Computed values

| formula | symmetry | method | result |
|---|---|---|---|
| Ge3SiO8 | Cmmm | r2SCAN | atomic volume 9 Å³/atom |
| LiMnRuO4 | Imma | r2SCAN+U | largest local moment 3.59 Bohr magnetons; J_s 0.31 T; unsigned degree of spin polarisation at E_F 100 % |
| SiB5C | C2/m | PBE | net magnetization 0.0 μB/atom |
| Cr5Ga | C2/m | r2SCAN+rVV10 | largest local moment 2.46 Bohr magnetons; J_s 0.00 T; energetic preference for ferromagnetism over the lowest-lying alternative ordering -290 meV per magnetic atom |